Calculated properties

Within N12, Si₄GeSn₃ (P3m1) ((0001) biaxial strain, ε = +0.8%) is found to have an average DOS within approximately ±0.2 eV of the Fermi level of 0.028 states/eV per atom, a strain energy per atom of 1.403 meV per atom and a mean in-plane stress (negative in compression) of 1.214 GPa. Within LDA, ScInB2N4 (P4/mmm) is found to have an average DOS within approximately ±0.2 eV of the Fermi level of 0.205 states/eV per atom. Ca₆Mg₂N (Fm3̄m) was studied in AM05, where its average DOS within approximately ±0.2 eV of the Fermi level equals 0.882 states/eV per atom. Within mBEEF, InGa₂NAs₂ (Imm2) is found to have an average DOS within approximately ±0.2 eV of the Fermi level of 0.043 states/eV per atom. LaFeGe₃ (I4mm) was studied in r²SCAN+rVV10, where its average DOS within approximately ±0.2 eV of the Fermi level equals 0.474 states/eV per atom. Cu₄In₃ (I4/mmm) was studied in r²SCAN (remark: doubtful), where its average DOS within approximately ±0.2 eV of the Fermi level equals 0.320 states/eV per atom. Within GGA-PBEsol, CoPtNi3Al3 (Amm2) (+0.5% biaxial strain in the (010) plane) is found to have an average DOS within approximately ±0.2 eV of the Fermi level of 0.637 states/eV per atom, a strain energy per atom of 0.677 meV per atom and a mean in-plane stress (negative in compression) of 1.814 GPa. Within HSE, Ti₃Ni (Pm3̄n) is found to have an average DOS within approximately ±0.2 eV of the Fermi level of 0.807 states/eV per atom. Within LDA, Mn₂InGe (P4/mmm) is found to have an average DOS within approximately ±0.2 eV of the Fermi level of 0.627 states/eV per atom, an average electron speed at the Fermi level of 2.989 10⁵ m/s, a degree of spin polarisation around E_F of -18.45 % and a maximum site-projected spin moment of 1.806 μ_B. Within AM05, TiPd₃ (I4/mmm) is found to have an average DOS within approximately ±0.2 eV of the Fermi level of 0.544 states/eV per atom and an average electron speed at the Fermi level of 3.449 10⁵ m/s. Within GGA-PBEsol, Cu3AsS4 (P-43m) (+1% biaxial strain in the (111) plane) is found to have an average DOS within approximately ±0.2 eV of the Fermi level of 0.330 states/eV per atom, a strain energy per atom of 1.475 meV per atom and a mean in-plane stress (negative in compression) of 1.374 GPa. Ag₇Cu (P4/mmm) was studied in vdW-DF3-opt2, where its average DOS within approximately ±0.2 eV of the Fermi level equals 0.277 states/eV per atom. Within r²SCAN, LuAuP₂ (P4/nmm) is found to have an average DOS within approximately ±0.2 eV of the Fermi level of 0.320 states/eV per atom. Within HSE, UAsTe (P4/nmm) (+1.5% biaxial strain in the (001) plane) is found to have an average DOS within approximately ±0.2 eV of the Fermi level of 0.342 states/eV per atom, a degree of spin polarisation around E_F of 42.49 %, a maximum site-projected spin moment of 2.070 μ_B, a strain energy per atom of 9.955 meV per atom and a mean in-plane stress (negative in compression) of 2.015 GPa. As measured, unstrained UAsTe (I4/mmm) has an ordered moment of 1.29 μB (for U, neutron diffraction). Within r²SCAN, Ti₂Co₃Ag₂ (R3m) is found to have an average DOS within approximately ±0.2 eV of the Fermi level of 0.677 states/eV per atom and a maximum site-projected spin moment of 2.083 μ_B. Within r²SCAN+D3(BJ), ZrTiTe₄ (P2/m) (+1% uniaxial deformation along [001]) is found to have an average DOS within approximately ±0.2 eV of the Fermi level of 0.304 states/eV per atom, a strain energy per atom of 0.665 meV per atom and a stress along the uniaxial loading direction (positive for tension) of 0.776 GPa.